Computed values

We ran r2SCAN+SOC on a neutral Sb-on-Pd antisite in Pd3NiSb8 (R-3) (24-atom cell, from the pure elements) (remark: doubtful: it includes the strain energy of another functional's geometry) and found that its formation enthalpy is 1.87 eV. When a neutral Cu-on-Ni antisite in YNiCuSi2 (I-4m2) (25-atom cell, from the pure elements) is calculated with r2SCAN+rVV10, the formation enthalpy is 0.51 eV. We ran r2SCAN meta-GGA on a neutral Ga monovacancy (site 5 of 7) in triclinic As₄Ga₇NP₂ (No. 1) (vs. pure elements, 28 atoms/cell) and found that its formation enthalpy is 4.30 eV. We ran HSE06 hybrid DFT on a neutral Pb monovacancy (site 1 of 2) in orthorhombic CdPb₂SSe₂ (No. 44) (vs. pure elements, 30 atoms/cell) (remark: doubtful: it includes the strain energy of another functional's geometry) and found that its formation enthalpy is 2.39 eV. We ran BEEF-vdW on a neutral Pt-on-Ni antisite (site 3 of 3) in CoPt3Ni2 (C2/m) (36-atom cell, from the pure elements) (remark: doubtful: it includes the strain energy of another functional's geometry) and found that its formation enthalpy is 0.52 eV. We ran PET-MAD-S 1.6 (machine-learned potential) on neutral As on the Al site (next to 1 As and 3 Sb) in monoclinic Al₄As₃In₄Sb₅ (No. 8) (vs. pure elements, 32 atoms/cell) and found that its formation enthalpy is 1.74 eV. When neutral Fe on the Ga site in cubic intermetallic Fe₃Ga (No. 223) (32-atom supercell, Ga-rich conditions) is calculated with r2SCAN+rVV10, the formation enthalpy is 0.62 eV. We ran N12 on a neutral H interstitial in VNi14Ga (P4/mmm) (32-atom cell, from the pure elements) (remark: doubtful: it includes the strain energy of another functional's geometry) and found that its formation enthalpy is -0.22 eV. We ran r2SCAN+rVV10 on a neutral N monovacancy (next to 4 Hf and 2 V) in orthorhombic CHf₃N₃V (No. 38) (vs. pure elements, 32 atoms/cell) (remark: doubtful: it includes the strain energy of another functional's geometry) and found that its formation enthalpy is 3.07 eV. When a neutral Ge monovacancy (4-fold site) in orthorhombic LiLaGe₂ (lithium lanthanum germanide) (No. 62) (vs. pure elements, 32 atoms/cell) is calculated with AM05 (remark: doubtful: it includes the strain energy of another functional's geometry), the formation enthalpy is 1.88 eV. When a neutral Zr monovacancy (6-fold site) in monoclinic N₂OZr₂ (No. 12) (vs. pure elements, 30 atoms/cell) is calculated with MACE-MPA-0 (machine-learned potential), the formation enthalpy is 9.71 eV. We ran r2SCAN meta-GGA on a neutral Sc interstitial in ScPt2Sn (P63/mmc) (32-atom cell, from the pure elements) (remark: doubtful) and found that its formation enthalpy is -0.10 eV.